Formula & Space group & System & Method & RPBE molecular adsorption energy of N2 [eV] \\
\hline
Y2CoNi5 & R3m & (0001) surface & RPBE & -1.38 \\